Calculated properties

DFT (r2SCAN) gives Hf substituting for Y (site 1 of 2) in LaY2Sc3O9 (P1) (1 in 4) an a of 3.323 Å, a b-axis lattice constant of 7.083 Å, a unit-cell parameter c of 8.469 Å and a ΔV_atom/V_atom of -1.266 %.

DFT (r2SCAN) gives magnesium zinc sulfide (Mg2Zn5S7) (R3m, no. 160) an a of 3.858 Å and a unit-cell parameter c of 66.56 Å.

DFT (r2SCAN) gives a tin(II) bromide(0001) slab (P6_3/m, no. 176) (8.8 Å slab) a ⟨dNN⟩ of 2.682 Å, a distance between the top and bottom atomic planes of the slab of 7.426 Å and a shortest interatomic distance of 2.572 Å.

MS-PBEl predicts that a neutral Pt vacancy (V_Pt) (site 5 of 5) in Pt5SSe8Te (P3m1, no. 156) (calculated in a cell of 45 atoms) has a DOS within ~0.4 eV of EF of 0.263 states/eV per atom.

PET-OMat-S (machine-learned potential) gives substitutional Br on the Se site (Br_Se) (next to 2 Ta and 1 Zr) in zirconium tantalum selenide (Zr2TaSe6) (P-1, no. 2) (1 out of 24) (remark: doubtful: it includes the strain energy of another functional's geometry) a ΔE_sub of -0.4 eV.

DFT (PBEsol) predicts that the (100) surface of yttrium nitride (Y4N3) (I4/mmm, no. 139) (7.3 Å slab) has a theoretical energy gap of 0.0 eV.

hybrid DFT (HSE06) gives Be substituting for Zn (site 5 of 8) in ZnS (P3m1) (1 in 24) a theoretical widest DOS gap near the Fermi level EF of 3.388 eV and a theoretical energy of the lowest unoccupied state relative to the highest occupied state of 3.388 eV. When undoped ZnS (sphalerite, F-43m) is measured, the band gap is 3.6 eV.

DFT (LDA) gives HfSnS2Te2 (P2/m) a DOS within ~0.2 eV of EF of 0.200 states/eV per atom.

PBEsol+DMFT gives the neutral Cr self-interstitial (Cr_i) in cesium manganese chromium fluoride (CsMnCrF6) (P312, no. 149) (calculated in a cell of 27 atoms) a largest lasting magnetic moment of any d shell in the paramagnetic regime of 4.910 μ_B and a maximum equal-time d-shell moment of 4.919 μ_B.

DFT (r2SCAN) gives the neutral Na self-interstitial (Na_i) in intermetallic CsNaTlBi (R3m, no. 160) (calculated in a cell of 32 atoms) a largest displacement of a host atom of 0.956 Å.

DFT (PBEsol) gives neutral Zn on the Al site (Zn_Al) (13-fold site) in intermetallic RhZn2Al6 (P31m, no. 157) (calculated in a cell of 27 atoms) a DOS within ~0.4 eV of EF of 0.364 states/eV per atom.

vdW-DF2 predicts that substitutional Sn on the Ga site (Sn_Ga) (4-fold site) in intermetallic Sr2Rh4ZnGa3 (C222, no. 21) (1 out of 9) has a DOS within ~0.4 eV of EF of 0.376 states/eV per atom.

BLYP predicts that the (001) surface of AuCu3Al2 (I41/amd) (23.0 Å film) has a work function of 3.9 eV.

PET-MAD-S 1.6 (machine-learned potential) gives substitutional Ga on the Sn site (Ga_Sn) (6-fold site) in intermetallic SrRuSn3 (I4mm, no. 107) (1 out of 15) a ΔE_sub of 0.0 eV.

rMS-RPBEl predicts that substitutional Zn on the Mg site (Zn_Mg) in magnesium iridium phosphide (MgIrP) (Pnma, no. 62) (1 out of 8) has a DOS within ~0.4 eV of EF of 0.307 states/eV per atom.

MACE-MPA-0 (machine-learned potential) gives intermetallic W2Cr (Cmcm, no. 63) a modulus of rigidity (Hill average) of 125.2 GPa, an isotropic Young's modulus in the Voigt–Reuss–Hill (VRH) scheme of 333.6 GPa, a polycrystalline Poisson's ratio ν (Hill average) of 0.332, a longitudinal sound velocity vl (polycrystalline) of 5.610 km/s, a speed of sound (shear waves, polycrystal) of 2.811 km/s and an elastic Debye temperature θD of 383.5 K.

DFT (PBEsol) predicts that intermetallic LaPt4Ni (P6/mmm, no. 191) has an enthalpy of formation of -0.7 eV atom⁻¹.

DFT (PBEsol) gives substitutional C on the N site (C_N) (site 4 of 8) in niobium molybdenum nitride (NbMo3N4) (P3m1, no. 156) (dopant: C, 12.5%) a DOS within ~0.4 eV of EF of 0.412 states/eV per atom.

hybrid DFT (HSE06) gives substitutional Li on the Na site (Li_Na) in sodium gallate (I-42d, no. 122) (1 out of 8) (remark: doubtful: it includes the strain energy of another functional's geometry) a ΔE_sub of -0.3 eV.

DFT (PBEsol) gives substitutional Ba on the Ra site (Ba_Ra) in LuO6Ra2Sb (Fm-3m, no. 225) (1 out of 8) a theoretical widest DOS gap near the Fermi level EF of 3.279 eV and a theoretical energy of the lowest unoccupied state relative to the highest occupied state of 3.279 eV.

BEEF-vdW gives substitutional Si on the O site (Si_O) in rutile tin dioxide (P4_2/mnm, no. 136) (1 out of 16) (remark: doubtful: it includes the strain energy of another functional's geometry) a ΔE_sub of 5.7 eV.

SevenNet-0 (machine-learned potential) predicts that substitutional Sb on the Sn site (Sb_Sn) in tin germanide (SnGe3) (I-42d, no. 122) (1 out of 8) has a ΔE_sub of 0.1 eV.

TM predicts that MnFe3Co4Ni8 (Pmm2) has a DOS within ~0.4 eV of EF of 0.757 states/eV per atom, a near-EF spin polarization of -31.01 % and a max. atomic spin moment ms of 3.241 μ_B.

DFT (r2SCAN) predicts that the (001) surface of zirconium zinc nitride (Zr2ZnN) (Cmcm, no. 63) (8.8 Å slab) has a γ_surf of 1.7 J/m^2.